Relaxed structures from a DFT study of interstitial B near the interface of SiO2 on Si3N4

They can include metastable forms and reference structures, such as a clean host or a free molecule. Learned potentials proposed many of the starting structures, and made any amorphous part.

A periodic cell (BH11N81O75Si97, charge +3), relaxed in r2SCAN:
265
Lattice="11.3 0 0 0 11.3 0 0.0291 0.0511 25.4063" pbc="T T T"
O 8.436 8.813 -0.002
O 6.302 10.124 0.126
Si 6.881 8.608 0.22
N 1.744 6.377 0.287
Si 3.224 9.671 0.267
O 10.442 10.643 0.271
O 9.008 5.885 0.354
N 10.73 7.873 0.44
Si 9.623 2.579 0.843
O 0.939 3.57 0.805
O 5.055 5.884 0.8
N 4.184 8.303 0.799
N 1.675 9.224 0.823
Si 1.523 1.999 0.953
Si 6.228 4.771 1.067
N 3.771 11.087 1.085
B 11.056 4.001 1.186
N 8.092 3.15 1.306
Si 3.616 3.823 1.309
Si 5.507 10.881 1.27
Si 9.949 6.672 1.384
N 6.255 0.999 1.649
O 2.913 2.384 1.662
N 5.196 3.523 1.766
N 6.638 7.966 1.827
Si 10.637 11.253 1.774
N 9.316 1.056 1.856
N 11.13 5.347 1.933
Si 1.591 6.094 1.916
N 0.657 1.087 2.088
Si 7.746 1.604 2.063
N 2.767 4.924 2.323
Si 5.02 8.37 2.344
N 7.125 5.314 2.48
Si 1.271 9.19 2.501
Si 5.519 2.128 2.76
N 10.996 9.891 2.775
N 5.188 10.008 2.789
Si 7.958 3.887 2.87
N 9.167 7.125 2.914
H 10.236 9.226 2.889
Si 3.755 10.985 2.884
Si 7.397 6.949 2.95
N 1.403 7.501 3.007
H 3.734 6.732 3.426
N 7.069 2.498 3.48
N 2.349 10.165 3.47
Si 10.953 4.612 3.581
N 4.326 1.21 3.671
N 4.407 7.443 3.678
Si 0.708 1.725 3.783
N 0.883 3.455 3.752
N 9.455 3.852 3.766
Si 2.413 4.238 3.837
H 9.692 1.665 3.916
N 10.479 1.293 4.42
N 11.162 6.013 4.619
Si 9.66 6.758 4.552
N 6.846 7.344 4.615
N 2.425 5.666 4.717
Si 1.366 6.925 4.687
N 1.94 1.139 4.858
N 3.433 3.51 4.996
Si 3.519 1.839 5.103
Si 1.87 10.709 5.054
H 7.419 2.413 5.215
N 8.491 5.561 5.218
Si 5.238 7.169 5.154
Si 9.016 3.968 5.477
Si 10.284 0.308 5.747
N 0.315 10.391 5.654
N 9.275 7.802 5.864
N 8.049 2.685 5.989
Si 3.298 4.974 5.962
N 4.862 5.654 6.03
Si 7.801 6.864 5.983
N 1.839 7.703 6.184
N 3.063 10.15 6.202
N 8.916 10.702 6.278
H 10.881 4.968 6.383
H 5.543 10.641 6.43
N 5.042 8.241 6.555
N 4.161 1.524 6.688
N 10.201 4.267 6.653
Si 3.325 8.538 6.772
Si 9.297 9.11 6.91
Si 4.27 11.125 6.969
N 10.756 0.877 7.264
N 2.249 5.172 7.358
N 6.993 6.558 7.434
Si 0.367 10.647 7.356
Si 5.781 5.266 7.46
Si 7.44 2.488 7.575
N 6.04 3.542 7.66
Si 1.795 6.801 7.724
N 7.688 9.171 7.743
Si 7.969 10.91 7.753
N 6.783 0.868 7.93
Si 6.329 8.14 7.895
N 10.752 9.319 7.958
Si 4.646 2.544 8.095
N 1.622 0.21 8.15
N 0.545 3.177 8.295
Si 10.21 3.816 8.286
N 3.142 7.707 8.31
Si 0.514 1.493 8.409
N 8.902 2.73 8.525
Si 1.946 4.086 8.644
N 4.202 10.832 8.692
N 3.234 3.087 8.879
N 4.865 5.553 8.851
N 0.556 6.961 8.921
N 8.866 11.193 9.196
Si 5.641 0.365 9.252
Si 0.226 8.616 9.305
Si 2.592 10.976 9.443
Si 4.275 7.027 9.46
N 5.594 8.157 9.475
Si 9.378 1.495 9.627
N 10.18 4.9 9.595
H 5.2 4.978 9.618
N 5.07 1.856 9.706
N 1.696 9.537 9.861
N 11.073 1.28 9.964
N 1.684 4.847 10.165
H 9.341 4.872 10.159
Si 0.224 5.764 10.213
N 6.46 10.645 10.295
Si 3.551 2.307 10.434
N 2.393 1.001 10.668
Si 8.034 11.186 10.705
N 10.902 8.696 10.894
Si 5.852 9.146 10.869
N 8.414 1.59 11.009
N 3.831 6.506 11.037
H 8.776 7.083 11.041
Si 0.635 0.872 11.398
Si 2.905 5.025 11.371
Si 1.177 9.209 11.481
N 3.658 3.488 11.71
N 11.148 6.28 11.835
Si 9.945 7.566 11.787
O 7.036 8.745 11.932
N 4.446 9.19 11.913
N 8.698 10.758 12.243
Si 3.756 7.648 12.335
N 0.958 10.682 12.271
N 2.023 8.008 12.401
Si 9.074 1.175 12.525
N 10.777 1.607 12.596
O 2.202 5.413 12.789
O 5.597 4.758 12.915
Si 1.131 6.617 12.957
Si 7.428 9.936 13.02
N 6.083 11.07 13.033
Si 4.533 3.551 13.267
N 9.606 8.185 13.336
Si 4.6 10.262 13.326
O 3.251 11.14 13.538
O 5.412 2.248 13.571
H 10.217 8.96 13.579
O 8.04 1.633 13.703
N 4.657 7.067 13.75
Si 1.69 10.752 13.826
Si 6.019 5.965 13.914
O 7.459 6.768 13.88
Si 6.499 1.153 13.976
Si 0.114 1.905 14.147
O 1.231 3.059 14.155
O 0.809 6.886 14.523
Si 8.413 7.939 14.546
O 0.869 0.551 14.627
O 3.611 3.759 14.616
O 1.514 9.411 14.666
N 7.55 9.437 14.662
N 4.85 9.544 14.899
O 10.263 2.227 15.205
O 6.203 5.162 15.314
Si 4.511 7.91 15.263
Si 2.257 3.277 15.416
O 6.368 0.531 15.481
Si 1.513 8.017 15.479
Si 6.285 10.194 15.666
O 3.039 7.62 15.829
O 9.133 7.773 15.969
O 2.439 1.847 16.211
O 5.645 7.401 16.319
O 1.518 4.34 16.439
Si 6.344 5.967 16.715
Si 10.244 1.999 16.808
O 10.517 5.789 16.82
O 0.799 8.241 16.891
O 0.096 0.967 17.246
O 8.758 1.524 17.153
Si 9.32 6.784 17.242
O 7.839 6.098 17.32
O 6.167 9.942 17.259
Si 1.701 0.891 17.362
Si 0.215 4.656 17.404
O 1.974 10.567 17.466
O 10.573 3.365 17.571
O 5.474 5.14 17.747
Si 1.219 9.258 18.105
O 4.702 2.785 18.304
Si 7.984 1.782 18.541
O 7.293 3.248 18.559
Si 5.838 10.767 18.63
O 4.38 0.152 18.72
O 6.846 0.693 18.715
O 2.277 1.582 18.711
Si 5.813 3.897 18.71
O 9.679 7.507 18.658
O 11.099 9.716 18.742
O 0.624 5.104 18.888
Si 3.852 1.644 19.081
O 2.102 8.389 19.181
Si 9.983 8.847 19.538
O 9.061 1.506 19.71
O 8.565 9.58 19.773
O 6.028 9.838 19.948
O 5.746 4.585 20.167
O 3.86 6.543 20.189
Si 0.776 4.956 20.486
Si 2.528 7.45 20.452
O 3.993 2.118 20.618
O 1.871 3.784 20.707
O 1.347 6.422 20.934
Si 7.375 9.854 20.853
O 10.613 8.733 21.046
Si 4.855 5.588 21.063
Si 8.972 0.992 21.239
O 10.696 4.521 21.287
Si 3.182 3.22 21.466
O 7.67 11.331 21.501
O 10.243 0.061 21.62
O 2.911 8.44 21.695
O 8.967 2.406 22.049
O 4.009 4.528 21.97
O 5.812 6.508 21.973
O 7.277 8.724 22.019
Si 10.845 9.95 22.114
Si 10.076 3.527 22.438
O 1.122 10.247 22.374
O 2.716 2.371 22.746
Si 6.828 7.399 22.838
Si 2.2 9.179 22.922
O 11.295 2.623 22.995
O 8.137 6.507 23.239
O 10.14 9.424 23.484
Si 1.455 2.828 23.598
O 9.404 4.336 23.704
O 1.532 4.517 23.677
O 1.29 8.096 23.749
O 3.696 6.505 24.008
O 3.239 9.781 24.038
Si 8.358 5.373 24.369
N 6.143 7.751 24.387
Si 2.582 5.416 24.523
O 1.549 1.705 24.812
H 9.904 2.085 24.911
O 6.953 4.791 24.971
Si 4.743 7.108 25.115
Si 9.962 9.283 25.062
O 3.444 4.197 25.169
Si 1.077 7.937 25.325

A periodic cell (BH11N81O75Si97, charge +3), relaxed in r2SCAN:
265
Lattice="11.3 0 0 0 11.3 0 0.0291 0.0511 25.4063" pbc="T T T"
Si 9.337 0.671 0.061
O 6.097 10.263 0.067
Si 6.763 8.758 0.204
B 9.308 3.337 0.349
Si 3.065 9.724 0.285
N 1.74 6.484 0.38
N 10.573 7.852 0.404
O 5.048 6.03 0.794
N 4.104 8.439 0.814
N 1.526 9.278 0.859
Si 1.982 1.364 1.018
N 3.396 0.04 1.08
Si 6.193 4.911 1.069
Si 5.423 11.115 1.216
N 8.425 3.143 1.438
Si 3.563 3.917 1.356
N 6.23 1.204 1.565
O 2.839 2.513 1.74
Si 10.19 6.863 1.726
N 9.057 0.533 1.813
N 5.17 3.683 1.812
N 6.594 8.121 1.831
Si 1.542 6.162 1.999
Si 7.8 1.675 2.075
N 11.18 5.53 2.081
N 0.737 1.078 2.215
Si 4.975 8.514 2.349
N 2.709 4.987 2.351
N 7.265 5.434 2.355
Si 10.555 0.226 2.592
Si 1.24 9.26 2.581
N 5.071 10.205 2.637
Si 5.542 2.278 2.768
N 10.944 9.901 2.83
Si 8.073 3.997 2.891
Si 7.375 7.082 2.966
N 9.159 7.294 2.995
H 10.177 9.271 3.038
Si 3.694 11.132 2.974
N 1.382 7.603 3.082
N 7.115 2.603 3.433
H 3.568 7.072 3.523
N 2.331 10.251 3.515
Si 10.986 4.68 3.592
N 4.342 1.339 3.677
N 4.383 7.638 3.704
Si 0.863 1.833 3.823
N 0.912 3.527 3.828
N 9.526 3.856 3.847
Si 2.432 4.336 3.899
H 9.859 2.009 4.087
N 10.47 1.172 4.192
Si 9.65 6.781 4.647
N 6.808 7.473 4.583
N 2.451 5.778 4.737
N 11.156 6.064 4.708
Si 1.339 6.996 4.79
N 2.003 1.203 4.92
N 3.46 3.605 5.027
N 8.4 5.612 5.095
Si 1.894 10.763 5.142
Si 3.568 1.945 5.175
Si 5.223 7.306 5.189
H 7.464 2.464 5.254
Si 9.005 4.097 5.559
N 0.312 10.441 5.635
Si 10.27 0.316 5.758
Si 7.747 6.907 5.944
N 9.241 7.821 5.91
N 8.108 2.725 6.004
Si 3.318 5.08 6.007
N 4.882 5.742 6.019
N 1.833 7.778 6.248
N 3.085 10.194 6.231
N 8.904 10.721 6.259
H 5.561 10.735 6.371
H 10.713 5.222 6.562
N 5.059 8.352 6.578
N 4.201 1.585 6.708
N 10.081 4.464 6.778
Si 3.35 8.58 6.851
Si 9.276 9.138 6.952
Si 4.309 11.176 6.977
N 10.77 0.956 7.207
N 2.264 5.222 7.374
N 6.994 6.607 7.414
Si 0.346 10.692 7.372
Si 5.795 5.316 7.453
Si 7.47 2.521 7.602
N 6.073 3.589 7.646
Si 1.809 6.84 7.785
N 7.681 9.219 7.757
Si 7.966 10.957 7.774
N 6.78 0.912 7.924
Si 6.321 8.188 7.902
N 10.75 9.35 7.95
N 1.615 0.252 8.129
Si 4.684 2.602 8.128
N 0.566 3.218 8.263
Si 10.228 3.847 8.337
N 3.164 7.719 8.346
Si 0.52 1.554 8.409
N 8.926 2.739 8.549
Si 1.95 4.107 8.649
N 4.212 10.871 8.686
N 4.887 5.569 8.849
N 3.253 3.119 8.88
N 0.541 6.985 8.939
N 8.879 11.214 9.193
Si 5.654 0.396 9.266
Si 0.22 8.649 9.321
Si 2.579 10.996 9.435
Si 4.294 7.037 9.479
N 5.609 8.171 9.483
H 5.24 4.998 9.611
Si 9.392 1.503 9.656
N 5.092 1.892 9.717
N 10.206 4.886 9.675
N 1.681 9.576 9.854
N 11.085 1.295 9.962
N 1.711 4.877 10.169
Si 0.243 5.776 10.247
H 9.391 4.836 10.27
N 6.468 10.66 10.296
Si 3.553 2.32 10.433
N 2.405 1.012 10.651
Si 8.053 11.184 10.705
N 10.898 8.716 10.902
Si 5.862 9.157 10.88
N 8.424 1.587 11.034
N 3.866 6.5 11.049
H 8.801 7.074 11.035
Si 0.645 0.865 11.39
Si 2.928 5.031 11.381
Si 1.187 9.221 11.477
N 3.671 3.485 11.712
Si 9.963 7.568 11.784
N 11.163 6.284 11.86
O 7.051 8.736 11.925
N 4.458 9.187 11.919
N 8.714 10.74 12.238
Si 3.772 7.642 12.341
N 0.981 10.686 12.28
N 2.038 8.011 12.395
Si 9.089 1.15 12.54
N 10.787 1.587 12.6
O 2.221 5.413 12.797
O 5.633 4.731 12.879
Si 1.15 6.621 12.957
Si 7.454 9.913 13.027
N 6.104 11.039 13.052
Si 4.579 3.521 13.243
N 9.604 8.179 13.332
Si 4.61 10.242 13.342
O 5.467 2.225 13.547
H 10.189 8.975 13.567
O 3.27 11.142 13.552
N 4.667 7.029 13.745
O 8.079 1.582 13.75
Si 1.711 10.733 13.831
Si 6.022 5.933 13.895
O 7.466 6.725 13.888
Si 6.526 1.116 13.992
Si 0.158 1.871 14.131
O 1.345 2.952 14.08
O 0.828 6.876 14.527
Si 8.414 7.911 14.533
O 3.678 3.704 14.614
O 0.854 0.5 14.651
O 1.565 9.395 14.694
N 7.574 9.413 14.671
N 4.843 9.502 14.899
O 10.37 2.307 15.217
O 6.177 5.093 15.285
Si 4.534 7.868 15.256
Si 2.321 3.193 15.37
O 6.366 0.494 15.499
Si 1.556 7.987 15.477
Si 6.272 10.148 15.638
O 3.069 7.564 15.841
O 9.142 7.696 15.952
O 2.471 1.784 16.224
O 5.648 7.315 16.33
O 1.55 4.261 16.358
O 10.532 5.658 16.726
Si 6.339 5.869 16.692
Si 10.29 1.981 16.798
O 0.853 8.17 16.907
O 8.761 1.553 17.033
O 0.103 0.899 17.237
Si 9.331 6.643 17.157
O 6.108 9.857 17.23
Si 0.276 4.585 17.336
O 7.854 5.965 17.264
Si 1.712 0.835 17.364
O 1.995 10.512 17.506
O 10.664 3.292 17.648
O 5.523 5.017 17.764
Si 1.267 9.18 18.116
Si 7.985 1.658 18.435
O 4.708 2.707 18.489
O 6.836 0.584 18.616
O 7.321 3.125 18.63
O 9.728 7.318 18.589
Si 5.811 10.667 18.6
O 2.272 1.518 18.733
O 4.373 0.067 18.832
Si 5.856 3.813 18.775
O 0.782 5.107 18.775
O 11.125 9.586 18.754
Si 3.823 1.55 19.193
O 2.174 8.332 19.215
O 9.116 1.212 19.506
Si 10.012 8.645 19.461
O 8.585 9.354 19.727
O 6.035 9.684 19.885
O 5.813 4.528 20.227
O 3.966 6.509 20.316
Si 0.83 4.895 20.366
Si 2.589 7.379 20.475
O 1.895 3.725 20.7
O 3.88 1.956 20.77
Si 7.381 9.662 20.771
O 1.406 6.332 20.912
Si 9.015 0.727 21.031
O 10.697 4.405 21.025
O 10.644 8.449 20.966
Si 4.92 5.486 21.159
O 7.684 11.148 21.391
O 10.242 11.078 21.464
Si 3.131 3.146 21.554
O 9.104 2.119 21.813
O 2.923 8.361 21.758
O 4.023 4.429 22.025
O 7.29 8.57 21.981
Si 10.819 9.688 21.995
Si 9.984 3.429 22.129
O 5.916 6.297 22.162
O 1.054 10.113 22.325
O 2.569 2.449 22.903
O 8.802 4.256 22.887
Si 6.856 7.345 22.938
Si 2.159 9.122 22.924
O 11.192 2.805 23.023
O 10.06 9.132 23.339
O 8.178 6.608 23.609
Si 1.306 2.975 23.726
O 1.406 4.64 23.834
O 1.24 8.074 23.793
O 3.628 6.585 24.033
O 3.108 9.846 24.066
Si 8.325 5.09 24.156
N 6.049 7.884 24.377
Si 2.519 5.515 24.6
H 8.13 0.55 24.7
Si 9.841 9.238 24.904
O 6.946 4.734 25.013
O 1.396 1.994 25.068
Si 4.67 7.232 25.112
O 9.893 2.252 25.196
O 3.394 4.293 25.221
O 9.504 4.686 25.261
O 10.385 10.763 25.262
Si 0.987 7.957 25.359
O 8.334 9.084 25.351

A periodic cell (BH11N81O75Si97, charge +3), relaxed in r2SCAN:
265
Lattice="11.3 0 0 0 11.3 0 0.0291 0.0511 25.4063" pbc="T T T"
O 6.175 10.182 0.046
O 9.429 5.666 0.204
Si 6.896 8.703 0.206
Si 3.214 9.72 0.235
O 10.568 10.701 0.24
N 1.713 6.429 0.258
O 10.886 3.782 0.392
N 10.713 8.012 0.491
B 10.492 5.034 0.795
O 5.025 6.02 0.832
N 4.223 8.415 0.759
N 1.706 9.258 0.833
Si 2.033 1.266 1.048
N 3.495 11.295 1.082
N 8.476 3.001 1.199
Si 6.18 4.941 1.172
Si 5.512 11.05 1.196
Si 3.577 3.855 1.325
N 6.25 1.176 1.463
O 2.848 2.465 1.743
N 5.178 3.662 1.809
N 6.701 8.044 1.821
Si 10.538 11.201 1.8
Si 1.512 6.072 1.869
Si 7.886 1.51 1.967
N 11.118 5.594 2
N 0.697 0.921 2.115
N 9.02 0.374 2.181
Si 10.574 7.782 2.206
N 2.699 4.957 2.269
Si 5.08 8.454 2.321
N 7.324 5.374 2.384
Si 1.436 9.267 2.518
N 5.164 10.141 2.627
Si 5.617 2.226 2.703
Si 8.14 3.877 2.718
N 10.986 9.621 2.689
N 1.154 7.554 2.944
Si 7.509 7.036 2.998
Si 3.803 11.088 2.979
N 9.24 7.372 3.17
N 7.19 2.551 3.291
H 3.745 6.856 3.412
Si 10.98 4.637 3.512
N 2.431 10.184 3.528
N 4.411 1.301 3.657
N 0.899 3.465 3.677
N 9.514 3.877 3.72
N 4.409 7.584 3.651
H 10.764 9.748 3.686
H 9.703 1.38 3.763
Si 0.713 1.735 3.762
Si 2.397 4.272 3.819
N 10.493 1.282 4.392
N 2.466 5.749 4.631
N 6.845 7.404 4.6
N 11.179 5.989 4.659
Si 9.67 6.715 4.747
N 1.99 1.166 4.811
Si 1.324 6.917 4.778
N 3.425 3.572 4.965
Si 3.546 1.91 5.118
Si 1.89 10.758 5.135
H 7.388 2.416 5.2
N 8.441 5.55 5.169
Si 5.248 7.267 5.164
Si 9.015 3.975 5.445
N 0.311 10.402 5.621
Si 10.256 0.347 5.771
N 8.033 2.684 5.943
Si 3.3 5.046 5.94
N 4.859 5.712 5.995
Si 7.76 6.838 5.992
N 9.271 7.73 6.035
N 1.83 7.737 6.192
N 3.079 10.172 6.218
H 10.967 4.807 6.338
N 8.913 10.687 6.273
H 5.544 10.721 6.359
N 5.055 8.325 6.541
N 10.211 4.19 6.598
N 4.161 1.569 6.677
Si 3.35 8.555 6.81
Si 9.271 9.11 6.984
Si 4.293 11.164 6.966
N 10.76 0.887 7.263
N 2.231 5.19 7.311
Si 5.754 5.289 7.447
N 6.953 6.573 7.437
Si 0.338 10.654 7.363
Si 7.446 2.498 7.555
N 6.047 3.569 7.636
Si 1.794 6.813 7.75
N 7.66 9.198 7.766
Si 7.952 10.935 7.756
N 6.76 0.891 7.907
Si 6.302 8.169 7.893
N 10.753 9.322 7.963
N 1.622 0.204 8.124
Si 4.666 2.577 8.107
Si 10.247 3.78 8.233
N 0.587 3.163 8.266
N 3.147 7.699 8.303
Si 0.531 1.501 8.42
N 8.909 2.716 8.494
Si 1.946 4.085 8.619
N 4.208 10.855 8.676
N 4.836 5.553 8.838
N 3.255 3.115 8.874
N 0.551 6.976 8.925
N 8.855 11.197 9.184
Si 5.645 0.383 9.253
Si 0.232 8.632 9.32
Si 2.58 10.972 9.435
N 10.203 4.869 9.547
Si 4.264 7.029 9.464
N 5.577 8.164 9.476
Si 9.379 1.489 9.618
H 5.185 4.976 9.597
N 5.078 1.876 9.708
N 1.691 9.551 9.871
N 11.069 1.272 9.964
N 1.697 4.865 10.136
H 9.329 4.896 10.056
Si 0.219 5.751 10.195
N 6.451 10.655 10.299
Si 3.543 2.311 10.424
N 2.392 1.003 10.645
Si 8.037 11.187 10.692
N 10.888 8.705 10.896
Si 5.841 9.153 10.873
N 8.412 1.592 11.001
N 3.835 6.504 11.043
H 8.776 7.075 11.008
Si 0.623 0.868 11.388
Si 2.899 5.027 11.359
Si 1.164 9.22 11.482
N 3.64 3.481 11.714
N 11.136 6.26 11.819
Si 9.944 7.555 11.761
O 7.029 8.745 11.931
N 4.44 9.186 11.924
N 8.691 10.76 12.239
Si 3.743 7.644 12.338
N 0.943 10.688 12.28
N 2.01 8.009 12.408
Si 9.06 1.177 12.517
N 10.766 1.606 12.601
O 2.188 5.405 12.777
O 5.581 4.736 12.927
Si 1.114 6.609 12.935
Si 7.429 9.934 13.02
N 6.077 11.058 13.049
Si 4.51 3.533 13.269
N 9.592 8.163 13.318
Si 4.592 10.251 13.34
H 10.166 8.974 13.53
O 3.243 11.133 13.546
O 5.388 2.234 13.597
O 8.027 1.633 13.704
N 4.636 7.05 13.758
Si 1.681 10.746 13.82
Si 5.99 5.953 13.915
O 7.438 6.74 13.894
Si 6.489 1.142 13.981
Si 0.103 1.891 14.144
O 1.198 3.067 14.198
O 0.796 6.865 14.514
Si 8.4 7.922 14.525
O 0.88 0.557 14.639
O 3.591 3.739 14.635
O 1.485 9.415 14.688
N 7.564 9.429 14.664
N 4.832 9.538 14.915
O 10.252 2.197 15.216
O 6.164 5.146 15.326
Si 4.497 7.908 15.257
Si 2.245 3.258 15.436
O 6.371 0.52 15.494
Si 1.504 8 15.454
Si 6.277 10.175 15.64
O 3.024 7.611 15.832
O 9.122 7.713 15.955
O 2.435 1.829 16.246
O 5.605 7.382 16.35
O 1.509 4.295 16.506
Si 6.303 5.948 16.718
Si 10.233 1.937 16.803
O 10.489 5.717 16.851
O 0.799 8.194 16.892
O 8.741 1.455 17.135
Si 9.287 6.728 17.22
O 0.082 0.905 17.258
O 7.801 6.066 17.34
O 6.163 9.923 17.252
Si 1.69 0.85 17.36
Si 0.183 4.587 17.432
O 1.987 10.527 17.483
O 10.552 3.289 17.607
O 5.452 5.104 17.771
Si 1.237 9.206 18.088
O 4.669 2.74 18.39
Si 7.95 1.731 18.5
O 7.269 3.2 18.539
O 9.674 7.443 18.648
Si 5.823 10.713 18.622
O 2.247 1.523 18.739
Si 5.797 3.856 18.715
O 4.367 0.096 18.789
O 6.824 0.647 18.757
O 11.126 9.66 18.759
O 0.556 5.018 18.952
Si 3.813 1.582 19.13
O 2.109 8.33 19.194
Si 9.998 8.777 19.504
O 9.037 1.471 19.677
O 8.591 9.536 19.741
O 6.035 9.754 19.934
O 5.755 4.52 20.197
O 3.882 6.497 20.239
Si 0.757 4.915 20.532
Si 2.541 7.404 20.459
O 3.906 2.034 20.691
O 1.796 3.712 20.825
Si 7.39 9.755 20.809
O 1.36 6.369 20.968
O 10.605 8.65 21.035
Si 4.867 5.517 21.091
Si 8.971 0.873 21.159
O 10.663 4.491 21.409
Si 3.142 3.159 21.538
O 7.688 11.222 21.496
O 10.277 11.3 21.525
O 2.929 8.393 21.714
O 9.013 2.263 22.034
O 3.989 4.476 21.996
O 5.846 6.394 22.042
O 7.343 8.598 21.967
Si 10.865 9.898 22.048
O 1.141 10.237 22.287
Si 10.104 3.361 22.416
Si 6.879 7.323 22.839
O 2.706 2.374 22.882
Si 2.207 9.195 22.886
O 11.308 2.601 23.155
O 8.198 6.384 23.263
O 10.185 9.444 23.456
O 1.511 4.555 23.744
Si 1.481 2.875 23.762
O 1.281 8.157 23.754
O 9.193 3.93 23.865
O 3.712 6.558 24.011
O 3.213 9.86 24.014
Si 8.378 5.32 24.438
N 6.209 7.765 24.378
Si 2.595 5.475 24.53
H 9.812 1.593 24.848
O 1.55 1.86 25.04
Si 9.974 9.386 25.033
O 6.992 4.862 25.117
Si 4.766 7.198 25.09
O 3.437 4.241 25.182
Si 9.608 2.938 25.346
Si 1.044 7.993 25.319
O 8.443 9.078 25.317
